Computed values

When CaMgLaGa (F$\bar{4}$3m) is calculated with LAK, the calculated bandgap is 0.00 eV. When In$_2$Al$_2$P$_3$As (P$\bar{4}$m2) (+1.5% axial strain in the [110] direction) is calculated with DD-r2SCANH, the calculated bandgap is 2.09 eV. When LaPtSn (P$\bar{6}$m2) ((11$\bar{2}$0) plane strained biaxially by -3.6%) is calculated with PBEsol, the calculated bandgap is 0.00 eV. We ran r2SCAN on Ag2AsS3 (Imm2) (-4.5% biaxial strain in the (100) plane) and found that its calculated bandgap is 0.00 eV.